We ran r²SCAN on Ti<sub>8</sub>FeCo<sub>3</sub>In<sub>4</sub> [P1] and found that its mean distance from Fe to its 9 nearest neighbours is 2.534 Å.